| formula | case | theory | remark | C_Q(¹⁷O) [MHz] |
|---|---|---|---|---|
| low-density amorphous InGaZnO4 (5.24 g/cm³) | O atom (bonded to 1 In and 2 Ga; 3.10 Å from the defect) at interstitial H (charge -1; as H on metal; nearest metals Ga at 1.6 Å, Zn at 1.8 Å, Ga at 3.0 Å, Zn at 3.2 Å and Ga at 3.3 Å) | LAK on r2SCAN geometries | such values missed their lab check; a learned potential made the glass; usually not the lowest form at this charge | 4.33 |